Computed values

Crystal, System, Theory, Remark, Vertical ionization potential [eV], IP_ad [eV], Vertical EA [eV], EA_ad [eV], Negative-ion vertical detachment energy [eV]
gaseous MoSCl3, name: trichlorosulfidomolybdenum, ωB97M-V//ωB97X-D3(BJ), not checked against measurements, 8.60, 8.37, 2.86, 3.27, 3.51